{"formula": "V_O near the a-HfO2/a-Al2O3 interface", "case": "site in the amorphous Al2O3 film, 0.5 Å off interface 2, bonds to 2 aluminum and 1 hafnium", "xc": "r2SCAN", "remark": "one site in one model; a metastable level in HSE06; the same calculation in HSE06 missed its lab check", "thermodynamic transition level ε(+1/0) relative to the valence band maximum of amorphous HfO2 [eV]": 2.15}